Computed values

## CdCs2ZnF6 [P4/mmm, No. 123], at 3 GPa
B1WC results
computed band gap: 5.14 eV

## HfMg2GeO6 [R3, No. 146], R3 order with 46% unlike pairs
AM05 results
computed band gap: 4.08 eV

## RuCr2TiC2 [P6_3/mmc, No. 194]
r²SCAN results
computed band gap: 0.00 eV

## HfSrSe3 [Amm2, No. 38], on the lattice of BaHfSe3
SCAN0 results
computed band gap: 1.76 eV